Simulation summary

formula	symmetry	functional	result
Cs2PtCl3F	Amm2	r2SCAN+rVV10	F 2p PDOS per atom integrated over occupied states 5.7; barycentre of the filled part of the F 2p band referenced to the valence band edge Ev -3.89 eV
orthorhombic La3OS3	No. 62	r²SCAN	S 3p PDOS per atom integrated over occupied states 4.6; barycentre of the filled part of the S 3p band referenced to the valence band edge Ev -4.06 eV
Y5PS4	I4/m	r²SCAN	Y 4d PDOS per atom integrated over occupied states 2.1; P 3p PDOS per atom integrated over occupied states 3.9; P 3p-band center vs. EF (occupied states) -3.63 eV; S 3p PDOS per atom integrated over occupied states 4.7; S 3p-band center vs. EF (occupied states) -5.47 eV
monoclinic SrCa2Br6	No. 12	r2SCAN+rVV10	Br 4p PDOS per atom integrated over occupied states 5.7; barycentre of the filled part of the Br 4p band referenced to the valence band edge Ev -1.28 eV
rhombohedral Rb3AgTe2	No. 167	r2SCAN+rVV10	Rb 4p PDOS per atom integrated over occupied states 6.0; barycentre of the filled part of the Rb 4p band referenced to the valence band edge Ev -10.83 eV; Ag 4d PDOS per atom integrated over occupied states 9.9; barycentre of the filled part of the Ag 4d band referenced to the valence band edge Ev -3.32 eV; Te 5s PDOS per atom integrated over occupied states 1.8; barycentre of the filled part of the Te 5s band referenced to the valence band edge Ev -9.25 eV
tetragonal Sc2ZrSnN	No. 123	r²SCAN	Sn 5p PDOS per atom integrated over occupied states 3.2; Sn 5p-band center vs. EF (occupied states) -3.23 eV; N 2p PDOS per atom integrated over occupied states 4.2; N 2p-band center vs. EF (occupied states) -4.85 eV
La3Ta2P2N4	I4/mmm	r²SCAN	P 3p PDOS per atom integrated over occupied states 3.7; P 3p-band center vs. EF (occupied states) -2.76 eV; N 2p PDOS per atom integrated over occupied states 4.1; N 2p-band center vs. EF (occupied states) -3.79 eV
LuCu5	F-43m	r²SCAN	Lu 5d PDOS per atom integrated over occupied states 2.6; Lu 5d-band center vs. EF (occupied states) -2.90 eV; Lu 4f PDOS per atom integrated over occupied states 14; Lu 4f-band center vs. EF (occupied states) -4.72 eV; Cu 3d PDOS per atom integrated over occupied states 9.7; Cu 3d-band center vs. EF (occupied states) -3.16 eV
tetragonal ZnFeSi4O10	No. 130	r2SCAN+U	O 2p PDOS per atom integrated over occupied states 5.2; barycentre of the filled part of the O 2p band referenced to the valence band edge Ev -4.08 eV
TaNb6Ge	R-3m	r²SCAN	Ta 5d PDOS per atom integrated over occupied states 3.9; Ta 5d-band center vs. EF (occupied states) -1.65 eV; Nb 4d PDOS per atom integrated over occupied states 4.3; Nb 4d-band center vs. EF (occupied states) -1.76 eV; Ge 4s PDOS per atom integrated over occupied states 1.3; Ge 4s-band center vs. EF (occupied states) -9.26 eV
tetragonal La15Mg4In	No. 123	r²SCAN	In 5p PDOS per atom integrated over occupied states 2.1; In 5p-band center vs. EF (occupied states) -1.25 eV
monoclinic Ti2Rh3Zn2	No. 12	r²SCAN	Ti 3d PDOS per atom integrated over occupied states 2.8; Ti 3d-band center vs. EF (occupied states) -2.71 eV; Rh 4d PDOS per atom integrated over occupied states 8.4; Rh 4d-band center vs. EF (occupied states) -3.06 eV; Zn 3d PDOS per atom integrated over occupied states 10; Zn 3d-band center vs. EF (occupied states) -7.41 eV